Calculated properties

formula  symmetry  system  functional  remark  result
OH-terminated amorphous Al2O3 (7.2 OH nm⁻²)  -  C atom (bonded to 3 H and N; one of 4 alike) of intact adsorbed SiH2(NMe2)2, coverage 0.90 per nm²  HSE06 ΔSCF on r2SCAN+rVV10 geometries  not checked against measurements; one small patch, and a learned potential made the glass; the surface is metastable, as it has a lower form  core-level C 1s binding-energy shift (relative to C bonded to 3 H and N in gaseous SiH2(NMe2)2) -0.11 eV
diamond-cubic Ge  Fd-3m  N on Ge's site next to Si on Ge's site, net spin 0 μB at charge +1 and 1 μB at charge 0  r2SCAN  one charge would lose its carrier to a band; this method missed its lab check  transition level above valence band (+1/0) -0.09 eV; transition level below conduction band (+1/0) 0.54 eV
molybdenum  Im-3m, No. 229  substrate-free layer, 0.22 nm thick, parallel to the (110) plane, 1 atomic layer  r2SCAN  the relaxation wasn't fully converged; magnetic here, unlike the bulk, perhaps spuriously; functionals differ widely on its moments  largest atomic magnetic moment 0.76 μB; net sum of the atomic magnetic moments (per 1-atom cell) 0.76 μB
amorphous Si2N2O with 1.7 NH2, 3.4 OH and 3.4 NH per nm²  -  reaction O-H* + Hf(NMe2)4 → O-Hf(NMe2)3* + HNMe2 (with further changes of bonds; Hf(NMe2)4 = tetrakis(dimethylamido)hafnium), 1.18 nm² cell, gas at 10 Pa  transition-state theory on ωB97M-V//r2SCAN+rVV10  r2SCAN+rVV10 missed its lab check on sticking probabilities; crowded by its periodic images; its edge-sharing tetrahedra may be unusually reactive; one patch of a glass that a learned potential made; other bonds change too; the adsorbed molecule has a nearly broken bond; the slab has a lower form; with estimated vibrations  log10 of the net rate per site in s⁻¹, ignoring competing reactions (150 °C) 4.1; log10 of the net rate per site in s⁻¹, ignoring competing reactions (250 °C) 4.0; log10 of the net rate per site in s⁻¹, ignoring competing reactions (350 °C) 2.7; log10 of the net rate per site in s⁻¹, ignoring competing reactions (450 °C) 1.1
tetragonal P42/nmc phase of ZrO2 with La (6.25% of cation sites) and Si (3.12% of cation sites), charge-balanced by vacancies on 1.56% of the O sublattice  -  stress-free, one quasi-random Zr29La2SiO63 cell  PBEsol  the same calculation in r2SCAN+rVV10 missed its lab check  mean static permittivity (at fixed strain) 37.7; lowest principal static permittivity (at fixed strain) 23.4; middle principal static permittivity (at fixed strain) 44.6; highest principal static permittivity (at fixed strain) 45.1
amorphous HfO2 with 6.7 OH per nm²  -  reaction OH* + Si(nBu)(OH)3 → C4H11O3Si* + H2O (Si(nBu)(OH)3 = butyltrihydroxysilane), 1.19 nm² cell, gas at 10 Pa  transition-state theory on optB88-vdW//r2SCAN+rVV10  r2SCAN+rVV10 missed its lab check on sticking probabilities; a lower path may exist; one patch of a glass that a learned potential made; with estimated vibrations  log10 of the net rate per site in s⁻¹, ignoring competing reactions (150 °C) 4.3; log10 of the net rate per site in s⁻¹, ignoring competing reactions (250 °C) 4.3; log10 of the net rate per site in s⁻¹, ignoring competing reactions (350 °C) 4.3; log10 of the net rate per site in s⁻¹, ignoring competing reactions (450 °C) 4.2
unimolecular gas-phase decomposition of Al(AsH3) to Al + AsH3  -  -  CCSD(T)//ωB97X-D3(BJ)  not checked against measurements  bond dissociation energy at 0 K 0.18 eV
the reaction TiHNCl* → TiNCl* + H* on N/Ti-terminated TiN(100)  -  -  rev-vdW-DF2  this method missed its lab check  activation barrier from the adsorbed reactant 1.61 eV
reaction Ni(iPr-amd)2* → Ni(CH3CH(CH2)NC(CH3)NCH(CH3)CH3)(iPr-amd)* + H* on Al/Ni-terminated NiAl(110) precovered with 12.2 Al per nm²  -  1.64 nm² cell, iPr-amd: N,N'-diisopropylacetamidinate  optB88-vdW//rev-vdW-DF2  the same calculation in rev-vdW-DF2 missed its lab check on clean surfaces' barriers; the surface itself rearranges  energy of the transition state relative to the gas-phase reactant -2.55 eV
cyclo[CH(O)CH2CHCHCHCH](ads) + O(ads) → cyclo[CH(O)CHCHCHCHCH](ads) + OH(ads) on Rh(111)  -  -  rev-vdW-DF2  not checked against measurements  reaction energy (each species adsorbed separately) -0.23 eV
Sm-doped tetragonal (P42/nmc) ZrO2 with Sm on 6.25% of cation sites and compensating vacancies on 1.56% of O sites  -  stress-free, one quasi-random Zr30Sm2O63 cell  r2SCAN  not checked against measurements  mean optical permittivity 5.03
neutral H atom interacting with a neutral In atom in vacuum  -  lowest electronic state found, relative to the separate atoms  scalar-relativistic ωB97M-V  not checked against measurements  interaction energy (1.2 Å apart) 1.648 eV; interaction energy (1.3 Å apart) -0.133 eV; interaction energy (1.4 Å apart) -1.288 eV
bare β-Si3N4(0001)  -  C atom (bonded to 3 H and C; C-C 1.48 Å) of intact adsorbed acetylacetone (enol), coverage 0.67 per nm²  HSE06 ΔSCF on r2SCAN+rVV10 geometries  its lab check passed, but had no case like this; the surface is metastable, as it has a lower form; at best metastable, as a reacted form is lower  core-level C 1s binding energy (from the vacuum level of the adsorbate-free surface, calibrated to one measured line) 291.69 eV
amorphous In-Ga mixed oxide with a molar In-to-Ga ratio of 3:1  -  In atom (bonded to 6 O; 3.63 Å from the defect) at an O vacancy (charge +2; the missing O was bonded to 2 In and 1 Ga; nearest metals In at 2.5 Å, In at 2.6 Å, Ga at 2.9 Å, Ga at 3.1 Å and In at 3.5 Å)  r2SCAN  not checked against measurements; a learned potential made the glass; without the cell's charged background, about 0.2 eV higher per unit of positive charge; with the core hole its sign may differ  initial-state In 1s binding-energy shift (relative to its element's mean in the defect-free film) -0.35 eV; initial-state In 1s binding-energy shift (relative to the same atom without the defect) -0.08 eV
N at the Σ11 (113) symmetric tilt boundary about [1-10] in fcc Cu  -  interstitial, 4.72 solute atoms per nm²  LAK + Landauer transport  the same calculation in r2SCAN missed its lab check on pure metals' clean boundaries; may not be converged  specific resistance added to the clean boundary's 0.729 fΩ m²; specific resistance 0.796 fΩ m²; mean electron reflection probability 47.4 %; Landauer conductance per area 0.5955 ×10¹⁵ S/m²
rutile TiO2  P42/mnm  interstitial H next to interstitial H, charge +2, C1 symmetry, atom: the other of the defect's two H, with 1 O and 1 Ti as neighbours  r2SCAN  the perfect host has unstable modes in r2SCAN  bond angle O-H-Ti 64 degrees; distance H···O (to the nearest acceptor that the O-H faces) 2.07 Å; distance O···O (to the nearest acceptor that the O-H faces) 3.04 Å; angle O-H···O (to the nearest acceptor that the O-H faces) 170 degrees